r²SCAN predicts that NaTlCrCl4 (Pmmm) has a net moment of 0.0 μB per atom.

GGA-PBE predicts that Ti₂ZnB₂ (P6̄m2) has a bulk modulus of 142 GPa.

r²SCAN predicts that Cs3Ta(O2)4 (I-42m) has an energy of formation of -1.6 eV per atom.

r²SCAN+U+V (U and V by linear response) gives iron(II) diphosphate (C2/m) (element: Fe) a largest moment of an atom by r2SCAN+U+V of 3.51 μB.

r²SCAN+rVV10 predicts that BiP8Cl3 (Cm) has a net moment of 0.0 μB per atom.

HISS gives Cs₂PbZnF₆ (Fm3̄m) a calculated band gap by HISS of 6.42 eV and a calculated excess of the least direct gap over the band gap by HISS of 0.63 eV.

rev-vdW-DF2 predicts that C₂N₄S₂ (C2/m) has a density of 1.91 g/cm³.

GGA-PBEsol predicts that Li₃RhGe (R3m) has a density of 4.75 g/cm³ and a states at Fermi level of 0.35 per eV per atom.